Calculated properties

| Formula | System | Functional | Remark | Result |
|---|---|---|---|---|
| reaction Ru(acac)3* → Ru(CH3C(O)CHC(CH2)O)(acac)2* + H* on Ru(10-15) precovered with 5.9 Si per nm² | 1.69 nm² cell, acac: acetylacetonate | rev-vdW-DF2 | this method missed its lab check on clean surfaces' barriers | activation barrier relative to the adsorbed reactant 0.35 eV; transition-state energy relative to the gas-phase reactant -1.53 eV |
| reaction SiBr3CH3* → SiBr2CH3* + Br* on Si-terminated ZrSi2(021) (axes c < a < b) | - | RPBE//rev-vdW-DF2 | the saddle is mainly another motion than the bond's breaking; the reactant is unbound in this method, so this means little | activation barrier relative to the adsorbed reactant 0.51 eV |
| the reaction Al(C2H5)3* → Al(C2H5)2* + C2H5* on Al/Rh-terminated RhAl(110) precovered with 15.8 Rh per nm² | 1.01 nm² cell | r2SCAN+rVV10//rev-vdW-DF2 | the same calculation in rev-vdW-DF2 missed its lab check on clean surfaces' barriers; an adsorbed state may be short-lived; it may split as it lands | activation barrier relative to the adsorbed reactant 0.14 eV |
| the reaction Pt(CH3)(Cp)* → Pt(Cp)* + CH3* on Pt(111) | - | optB88-vdW//rev-vdW-DF2 | the same calculation in rev-vdW-DF2 missed its lab check; an adsorbate's ring lies on the surface, and has nearly left its metal | activation barrier relative to the adsorbed reactant 0.64 eV |